Calculated properties

## Zr2Al5Ge [Cmmm, orthorhombic], (101) surface plane
r²SCAN results
work function: 4.0 eV

## MoFeGe [F-43m, cubic], (110) surface plane, NSP calculation
r²SCAN results
work function: 4.5 eV

## NaCu4Zn5Sn2 [P4/mbm], (001) surface
r²SCAN results
work function: 3.8 eV

## ScAg12 [Im-3, cubic], (110) surface plane
r²SCAN results
work function: 4.1 eV